First-principles data

löllingite (FeAs2); r2SCAN; shear modulus 127 GPa; Young's modulus 297 GPa; Poisson ratio 0.17; density 7.59 g/cm³; hydrostatic bulk modulus 149 GPa; universal anisotropy index 0.41; vs lab value: density 7.4 g/cm³ (loellingite)
BaCuPd2F8 in P-1; r2SCAN+U; nearest neighbours (Cu–F) 1.88 Å; nearest neighbours (Pd–F) 1.96 Å; nearest neighbours (Ba–F) 2.61 Å
K3LuAs2 in Ibam; HSE06; theoretical band gap 1.51 eV
La2Au4InGe3 in P-4m2; r2SCAN; states at the Fermi level per eV per atom of its element (Ge 4p) 0.35